Calculated properties

unsupported 6-cation-layer (011) slab cleaved from ferroelectric o-HfO2 (Pca21), polar axis along c, 1×2 supercell, 1 O²⁻ transferred from the negative to the positive surface per 74 Å² by one-shot HSE06 on r2SCAN+rVV10 orbitals and geometries (remark: not checked against measurements; the k-mesh can miss a band edge) => electron affinity (from the bulk band edge, polarization's positive face) 0.78 eV, electron affinity (from the bulk band edge, polarization's negative face) 1.44 eV
unsupported 12-cation-layer (101) slab cleaved from ferroelectric o-Hf0.5Zr0.5O2 (Pca21), polar axis along c, alternating Hf and Zr planes, clean surfaces by r2SCAN+rVV10 (remark: not checked against measurements; it may have no barrier to the lower form; only metastable; the k-mesh can miss a band edge) => electron affinity (from the bulk band edge, polarization's positive face) 0.49 eV, electron affinity (from the bulk band edge, polarization's negative face) 3.84 eV
isolated slab with 5 metal-atom layers built from bulk P42/nmc ZrO2 in the (101) orientation, 2 oxygen per 45 Å² of each face exchanged for 2 fluorine apiece, indices for lattice parameters 3.6, 3.6 and 5.2 Å by one-shot HSE06 on r2SCAN+rVV10 orbitals and geometries (remark: not checked against measurements; the k-mesh can miss a band edge) => electron affinity (from the bulk band edge, mean of both faces) 4.03 eV